DFT results

r2SCAN+rVV10 gives C6H12Cl2GeSe2 (Cmc21) a 4p-projected electron count per Se site in the occupied bands of 3.9, a normalized first moment of the occupied Se 4p projected density of states about the VBM of -3.59 eV, a 3p-projected electron count per Cl site in the occupied bands of 5.5 and a normalized first moment of the occupied Cl 3p projected density of states about the VBM of -3.44 eV. r2SCAN predicts that TiInNiSe₃ (P2₁/m, monoclinic) has an atomic volume of 21.8 Å^3/atom.